Simulation summary

| crystal | symmetry | case | method | largest shift of a host atom [Å] |
|---|---|---|---|---|
| Re2RuPtSi2 (rhenium ruthenium platinum silicide) | Pmn2_1 | neutral H_i defect, 24 atoms/cell | GGA-PBEsol | 0.098 |
| Zr3PtS8 (zirconium platinum sulfide) | R-3m | neutral O_i defect, 24 atoms/cell | GGA-PBE | 0.039 |
| Cu2O | Pn-3m | neutral O interstitial, 24-atom cell | GGA-PBE | 0.383 |
| ζ-Fe2N-type tungsten hemicarbide | - | neutral C_i defect, 24 atoms/cell | GGA-PBEsol | 0.150 |
| B2 MgTl | Pm-3m | neutral Tl_i defect, 32 atoms/cell | GGA-PBEsol | 0.863 |
| CuAu-ordered Ga2PAs | P-4m2 | neutral Cu interstitial, 32-atom cell | DFT-LDA | 0.067 |
| Ge2InSbTe5 | P3m1 | neutral O_i defect, 36 atoms/cell | rVV10 | 1.052 |
| Na6S2O8FCl | Fm-3m | neutral Na_i defect, 36 atoms/cell | GGA-PBEsol | 0.793 |